Computed values

compound  space group  theory  calculated energy gap [eV]
trigonal W2Mo2Se5Te3  P3m1  HSE  0.74
trigonal LaScN2  P3m1  HSE  0.70